First-principles data

PBEsol+DMFT predicts that MoAs2 (P-6m2) has a largest local d moment surviving at long times in the paramagnet of 0.000 μB and a largest instantaneous d-shell magnetic moment of 1.750 μB.
HSEsol gives K₂CaCl₄ (No. 12) (-1% equibiaxial strain in (010)) a calculated Eg^dir of 6.354 eV.
SCAN+rVV10 gives Sn₂Pt₂S₄TeSe₃ (No. 8) (remark: doubtful: it includes the strain energy of another functional's geometry) a ΔEf of -0.5 eV atom⁻¹.
SevenNet-l3i5 (machine-learned potential) predicts that Ag₄Co (No. 87) has a ΔEf of 0.3 eV atom⁻¹.
optB88-vdW gives FeMn₄ (No. 87) (remark: not the ground state; doubtful) a V/N of 11 A^3/atom.
PBEsol+DMFT gives Y₃CuO₆ (No. 10) a largest local d moment surviving at long times in the paramagnet of 0.000 μB and a largest instantaneous d-shell magnetic moment of 0.814 μB.
DFT (LDA) gives YBr₂Cl (No. 1) (remark: doubtful) a CBM effective mass of 1.73 m₀.
DFT-PBEsol gives Cu₄AlGaS₆ (No. 8) (+2.4% equibiaxial strain in (001)) (remark: without LO-TO splitting) a highest Γ-point phonon frequency of 418 cm⁻¹.
DFT (LDA) predicts that Co₂MnSb (No. 225) (lattice parameters set to Co₂MnGa values) has an electronic DOS in a window of about ±0.2 eV centered on the Fermi energy of 1.167 states/eV per atom, an average band velocity magnitude at EF of 2.188 10⁵ m/s, a spin polarization near the Fermi level of -57.38 % and a maximum atom-resolved spin moment of 2.909 μB.
r²SCAN+SOC predicts that BeSiBi2 (I-42d) has a V/N of 27 A^3/atom.
DFT-PBEsol gives Cu₅InP (No. 123) a lowest optical phonon frequency at Γ (imaginary shown as negative) of 91.08 cm⁻¹, a phonon-limited in-plane resistivity ρab at room temperature of 8.753 μΩ cm, a phonon contribution to the c-axis resistivity at room temperature of 10.76 μΩ cm, a λep of 0.297 and an electronic mean free path ℓ at room temperature of 13.22 nm.
PET-MAD-S 1.6 (machine-learned potential) gives V₄B₂SnGe (No. 187) a ΔEf of -0.3 eV atom⁻¹.
DFT-r2SCAN predicts that trigonal barium disilicide (No. 164) (-2.25% equibiaxial strain in (11-20)) (remark: doubtful: two programs disagree under PBEsol) has a λep of 0.385.
rVV10 gives Ge₃Ga₃Sb₃SeS₂ (No. 157) (ε_[11-20] = +1%, uniaxial) a V/N of 27 A^3/atom.
PET-OMat-S (machine-learned potential) gives moncheite (platinum ditelluride) (ε_[11-20] = +0.5%, uniaxial) a strain energy of 0.220 meV per atom and an axial stress under uniaxial loading (tensile positive) of 0.515 GPa.
MACE-MPA-0+D3(BJ) (machine-learned potential) predicts that Cd₂SnGeP₄ (No. 82) (biaxially strained by +3.6% in the (100) plane, cell otherwise fixed) has a strain energy of 27.37 meV per atom and a direction-averaged in-plane stress σip (positive for tension) of 4.620 GPa.